Computed values

We ran DFT (r2SCAN) on AuKZn (P4/nmm, tetragonal) and found that its net magnetization is 0.0 μ_B/atom.
We ran r2SCAN+rVV10 on sodium hexafluorophosphate (NaPF₆) (P6₃, hexagonal) and found that its ΔEf is -3.0 eV per atom.
When GeI₄MgSb₂ (P3m1, trigonal) is calculated with HSE06+D3, the net magnetization is 0.0 μ_B/atom.
We ran r2SCAN, averaged at 300 K on Ag₃LiO₂ (Ibam, orthorhombic) and found that its avg. mh* is 0.71 m_0.
We ran RPBE on Al₂BaI₆Te (P1, triclinic) (compare: mixture) and found that its DFT-RPBE band gap energy Eg is 2.92 eV.
We ran r2SCAN+rVV10 on Ba₂Cl₂Se (P4̄m2, tetragonal) and found that its average volume per atom is 33 Å³/atom.
We ran a calculation of the electrons' pair interaction (RPA screening on LDA's bands, with Morel-Anderson retardation) on Cr3Si-type trimolybdenum silicide and found that its Coulomb pseudopotential μ* for a phonon energy of 25 meV is 0.08.
When KLiNaPd₃ (R3m, rhombohedral) is calculated with DFT (r2SCAN), the density is 5.63 g cm⁻³, the cohesion energy is 2.80 eV per atom and the DOS at the Fermi level is 0.248 per eV per atom.
We ran DFT (r2SCAN) on B₃Be₄CsO₉ (Pnma, orthorhombic) and found that its optical dielectric constant is 2.60, its wavenumber of the softest optical phonon is 54 1/cm, its highest optical phonon frequency for q → 0 including the nonanalytic term is 1499 1/cm and its inverse effective dielectric constant (1/ε∞ − 1/ε_0) is 0.203.
When O₉Sr₃W₂ (C2/c, monoclinic) is calculated with r2SCAN, of the electrons alone, at long wavelengths, the real part of the refractive index is 2.075 and the optical birefringence is 0.120.
We ran DFT (r2SCAN) on H₂Hf₂Pd (I4/mmm, tetragonal) and found that its density is 12.40 g cm⁻³, its ΔE vs. competing phases is 43 meV/atom, its cohesion energy is 4.85 eV per atom and its DOS at the Fermi level is 0.71 per eV per atom.
When SbSr (Fm3̄m, cubic) is calculated with DFT-LDA, the average volume per atom is 35 Å³/atom.
We ran DFT (r2SCAN) on lithium zinc phosphide (LiZnP) (F4̄3m, cubic) and found that its m_pol* (large hole polaron) is 0.446 m_0, its Fröhlich coupling constant for electrons is 0.44, its large-polaron binding energy Ep (electrons) is 19.9 meV, its Fröhlich αh is 0.51, its hole Fröhlich polaron binding energy E_pol is 22.8 meV and its mean longitudinal optical phonon energy ħω_LO is 45 meV.
We ran DFT (PBE) on IrMnRhSi (R3̄m, rhombohedral) and found that its net magnetization is 1.2 μ_B/atom.
When sulfur dichloride (SCl₂) (Aea2, orthorhombic) is calculated with r2SCAN+rVV10, the density is 2.01 g cm⁻³, the ΔE vs. competing phases is 95 meV/atom and the cohesion energy is 2.12 eV per atom.
We ran DFT (r2SCAN) on NaPdSe (P4/nmm) and found that its density is 5.73 g cm⁻³, its cohesion energy is 3.17 eV per atom and its DOS at the Fermi level is 0.971 per eV per atom.